With r2SCAN meta-GGA, we obtain for an O atom (bonded to 1 In, 1 Ga and 2 Zn; 2.95 Å from the defect) at an O vacancy holding two H (charge +2; as one H on metal and a hydroxyl; the missing O was bonded to 4 In; nearest metals In at 2.3 Å, In at 2.3 Å, In at 2.3 Å, In at 2.6 Å and Ga at 3.6 Å) in underdense amorphous InGaZnO4 of density 5.53 g/cm³ (remark: not checked against measurements; a learned potential made the glass; without the cell's charged background, about 0.2 eV higher per unit of positive charge; with the core hole its sign may differ) a ΔE_B(O 1s, initial state) with respect to the pristine-film O average of 0.32 eV and a ΔE_B(O 1s, initial state) with respect to the same site in the defect-free cell of 0.21 eV.